Relaxed structures from a DFT study of the gas-phase silylation Ti(CH3)Cl3 + SiH2Cl2 → Ti(SiHCl2)(CH3)Cl2 + HCl

They can include metastable forms and fragments. Learned potentials proposed many of the starting structures.

A free molecule (1 C, 4 Cl, 4 H, 1 Si and 1 Ti atoms, singlet), relaxed in ωB97X-D3(BJ):
11
pbc="F F F"
Ti -0.332 -0.552 -0.984
C -1.465 -0.538 0.681
H -1.737 0.499 0.938
H -0.913 -1.01 1.51
H -2.38 -1.12 0.462
Cl 0.632 -2.473 -1.342
Cl -1.11 0.739 -2.557
Cl 2.271 -0.153 1.628
Si 1.557 0.836 -0.026
H 2.718 1.141 -0.893
Cl 0.759 2.63 0.582

The products' complex (1 C, 5 Cl, 5 H, 1 Si and 1 Ti atoms, singlet), relaxed in ωB97X-D3(BJ):
13
pbc="F F F"
Ti -0.765 -0.29 -0.84
C -0.995 -0.981 1.073
H -1.97 -1.424 0.761
H -0.336 -1.793 1.405
H -1.192 -0.274 1.892
Cl -0.214 -2.142 -1.881
Cl -2.606 0.924 -1.085
Cl 0.375 1.278 -2.534
Cl 2.905 0.939 -0.443
Si 1.119 0.491 0.601
H 1.586 1.258 -2.027
H 1.651 -0.281 1.742
Cl 0.442 2.295 1.335
